DFT results

| crystal | symmetry | case | method | remark | result |
|---|---|---|---|---|---|
| Ca3AuIn3Ge2 | P31m | neutral Au-on-Ge antisite, 27-atom cell, from the pure elements | AM05 | doubtful: it includes the strain energy of another functional's geometry | E_form -0.23 eV |
| tetragonal BiBa4Se2 | I41/amd, #141 | point defect I_Se, 1 out of 8 | HSE06 | - | electronic density of states near the Fermi level (within about 0.4 eV) 0.579 states/eV per atom |
| ZrMoSeTe3 | P3m1 | neutral Zr vacancy, 24-atom cell | r²SCAN+rVV10 | - | electronic density of states near the Fermi level (within about 0.4 eV) 0.141 states/eV per atom |
| monoclinic ZrTeS4 | C2/m, #12 | 2D slab, 5L | HSE06+D3 | - | computed band gap E_g 1.56 eV |
| ScTe | P4/nmm | - | LDA | - | electronic density of states near the Fermi level (within about 0.2 eV) 0.664 states/eV per atom; mean carrier speed at the Fermi energy 3.649 10⁵ m/s |
| tetragonal AlMoV2 | P42/mmc, #131 | point defect Ta_Mo, 1 out of 8 | PBEsol | - | substitution energy 0.44 eV |
| tetragonal Co2Zr3Mg | P4/mmm, #123 | - | HSE06 | doubtful: it includes the strain energy of another functional's geometry | E_form -0.22 eV/atom |
| rhombohedral ordered GaP0.25Sb0.75 | R3m, #160 | point defect Mg_Ga (site 1 of 4), 1 out of 16 | r²SCAN+D3(BJ)-ATM | - | substitution energy 0.44 eV |
| Sr2CrNbO6 | C2/m | neutral O interstitial, 30-atom cell, from the pure elements | HSE06 | not the ground state; doubtful: it includes the strain energy of another functional's geometry | E_form 1.78 eV |
| hexagonal YHBrI | P-6m2, #187 | point defect Hf_Y (site 2 of 2), 1 out of 8 | LDA | doubtful | cell spin magnetic moment 0.000 Bohr magnetons; largest atomic spin magnetic moment 0.000 Bohr magnetons |
| tetragonal AgBGeO4 | I-4, #82 | neutral point defect Va_B, 28-atom cell, chemical potentials of the pure elements | SevenNet-l3i5 (machine-learned potential) | - | E_form 7.11 eV |
| tetragonal Ga4Rh5Fe | P4/mmm, #123 | - | PBEsol | - | lowest ω_opt(Γ) (< 0 if imaginary) 59.89 cm-1 |